Cu2TaO4 (P-1) by r2SCAN+U+rVV10 => magnetization M 0.00 μ_B/atom
MgRhGa2 (P21/c) by r²SCAN => magnetization M 0.00 μ_B/atom